m-ZrO₂, substitutional Pb impurity at the Zr site, charge +1, spin 1/2, about C1 symmetry, nucleus: Zr with 7 O at 2.08 to 2.23 Å, 2.08 Å from the atom with the most spin
functional: hybrid DFT (HSE06)
remark: the isotropic part is numerically unsure by about 3 MHz; the isotropic part lacks core polarization
A(⁹¹Zr) principal value (smallest in magnitude): 10.7 MHz
intermediate-magnitude principal value of the ⁹¹Zr hyperfine tensor: 12.2 MHz
A(⁹¹Zr) principal value (largest in magnitude): 13.3 MHz

zircon-type ZrSiO₄, substitutional La impurity at the Zr site, charge 0, spin 1/2, about C1 symmetry, nucleus: Zr with 8 O at 2.05 to 2.31 Å, 2.11 Å from the atom with the most spin
functional: hybrid DFT (HSE06)
remark: the defect's images may have set the spin's place; the isotropic part is numerically unsure by about 3 MHz; the isotropic part lacks core polarization
A(⁹¹Zr) principal value (smallest in magnitude): 10.5 MHz
intermediate-magnitude principal value of the ⁹¹Zr hyperfine tensor: 11.2 MHz
A(⁹¹Zr) principal value (largest in magnitude): 12.3 MHz

HfZrO4 (Pc), Al on Hf's site next to N on O's site, polar orthorhombic phase, Hf and Zr in alternate (001) planes, charge +3, spin 1/2, on the O site with 2 Hf and 1 Zr at a mean 2.11 Å, about C1 symmetry, nucleus: Zr with 7 O at 2.09 to 2.28 Å, 3.19 Å from the atom with the most spin
functional: hybrid DFT (HSE06)
remark: the isotropic part is numerically unsure by about 3 MHz; the isotropic part lacks core polarization
A(⁹¹Zr) principal value (smallest in magnitude): -7.12 MHz
intermediate-magnitude principal value of the ⁹¹Zr hyperfine tensor: -7.29 MHz
A(⁹¹Zr) principal value (largest in magnitude): -11.9 MHz

cubic Y2O3 (Ia-3), Ca on Y's site next to Zr on Y's site, charge -1, spin 1/2, on the Y site with 6 O at a mean 2.28 Å and the Y site with 6 O at a mean 2.28 Å, about C1 symmetry, nucleus: Zr with 6 O at 2.14 to 2.29 Å, part of the defect and with the most spin
functional: hybrid DFT (HSE06)
remark: hardly checked against measurements for such a metal; the isotropic part is numerically unsure by about 3 MHz; the isotropic part lacks core polarization
A(⁹¹Zr) principal value (smallest in magnitude): -3.36 MHz
intermediate-magnitude principal value of the ⁹¹Zr hyperfine tensor: -12.3 MHz
A(⁹¹Zr) principal value (largest in magnitude): -36.7 MHz

alpha-quartz SiO2 (P3221), Zr on Si's site next to interstitial Cu, charge 0, spin 1/2, about C1 symmetry, nucleus: Zr with 4 O at 1.93 to 2.00 Å and 1 Cu at 2.61 Å, part of the defect, 2.61 Å from the atom with the most spin
functional: hybrid DFT (HSE06)
remark: hardly checked against measurements for such a metal; this charge is never the stable one; the isotropic part is numerically unsure by about 3 MHz; the isotropic part lacks core polarization
A(⁹¹Zr) principal value (smallest in magnitude): -153 MHz
intermediate-magnitude principal value of the ⁹¹Zr hyperfine tensor: -160 MHz
A(⁹¹Zr) principal value (largest in magnitude): -191 MHz

monoclinic HfO2 (P21/c), Zr on Hf's site next to interstitial H, charge 0, spin 1/2, about C1 symmetry, nucleus: Zr with 7 O at 2.14 to 2.25 Å and 1 H at 2.34 Å, part of the defect and with the most spin
functional: hybrid DFT (HSE06)
remark: hardly checked against measurements for such a metal; this charge is never the stable one; much of the isotropic part may be the PAW potential's error; the isotropic part is numerically unsure by about 3 MHz; the orbital term is left out, and may be large; the isotropic part lacks core polarization
A(⁹¹Zr) principal value (smallest in magnitude): 54.0 MHz
intermediate-magnitude principal value of the ⁹¹Zr hyperfine tensor: 86.7 MHz
A(⁹¹Zr) principal value (largest in magnitude): 108 MHz